Computed values

[DFT (r2SCAN)] cubic Cs2VF6 in Fm-3m, Sb_V defect, 1 out of 4 (remark: doubtful: the run may have ended in a false, metastable or unconverged electronic or spin state): ΔE_sub = 3.2 eV
[hybrid DFT (HSE06)] 15R-ZnS in R3m, Ag substituting for Zn (site 4 of 5), 1 in 15 (remark: doubtful: it includes the strain energy of another functional's geometry): ΔE_sub = 3.0 eV
[HSE06+D3(BJ)] AgNCO in P21/m, W substituting for Ag, 1 in 8 (remark: doubtful: it includes the strain energy of another functional's geometry): ΔE_sub = 4.1 eV
[MACE-MPA-0 (machine-learned potential)] tetragonal ZrIrIn5 in P4/mmm, Y_Zr defect, 1 out of 4: ΔE_sub = -0.9 eV
[DFT-PBEsol] monoclinic Pb3Cd2S5 in C2/m, Sb_Pb defect (site 1 of 2), 1 out of 9: ΔE_sub = 1.4 eV
[DFT-PBEsol] tetragonal ZrAuGa2 in P4/mmm, Al_Ga defect, 1 out of 16: ΔE_sub = -0.1 eV
[BEEF-vdW] monoclinic Ag2Sn3Se8 in C2/m, Al_Sn defect (site 2 of 2), 1 out of 6: ΔE_sub = -0.6 eV
[LAK] Pd7Sn in Fm-3m, Sb substituting for Sn, 1 in 4 (remark: doubtful: it includes the strain energy of another functional's geometry): ΔE_sub = 0.2 eV
[DFT (LDA)] orthorhombic ordered In0.4Al0.6P0.6As0.4 in Imm2, Zn_Al defect (site 2 of 3), 1 out of 15 (remark: doubtful: it includes the strain energy of another functional's geometry): ΔE_sub = 1.4 eV
[DFT (r2SCAN)] SrCa2LaIr in P2/m, Fe substituting for Ir, 1 in 6: ΔE_sub = 2.6 eV
[DFT (r2SCAN)] chalcopyrite CuBS2, Ni_B defect, 1 out of 10: ΔE_sub = 0.4 eV
[r²SCAN+SOC] Ca3HfPd4 in P4/mmm, Ti substituting for Hf, 1 in 4: ΔE_sub = 0.5 eV